| crystal | space group | theory | bulk modulus [GPa] | measured |
|---|---|---|---|---|
| 2H-NbSe2 | P63/mmc | r²SCAN | 33 | bulk modulus = 41 GPa |
| HfZr8Os3B12 | Pmmm, No. 47 | r²SCAN | 237 | - |
| Be13Si2P6 | I-43m | r²SCAN | 97 | - |
| Mn3Ag | Cmcm, No. 63 | r²SCAN | 85 | - |
| Th2CuIn | Fm-3m, No. 225 | r²SCAN | 77 | - |
| Cr5Sn | C2/m, No. 12 | r²SCAN | 93 | - |
| NbVTe2 | P2/c | r²SCAN+rVV10 | 72 | - |
| CdGeN2 | P4_12_12, No. 92 | r²SCAN+rVV10 | 159 | - |
| Zr4CoPd4Pb4 | P-42m, No. 111 | r²SCAN | 121 | - |
| VCrCo2Si2 | P2_1/m, No. 11 | r²SCAN | 179 | - |
| Sc2Se3 | Fddd, No. 70 | r²SCAN | 52 | - |
| MnRu2 | Cmcm, No. 63 | r²SCAN | 218 | - |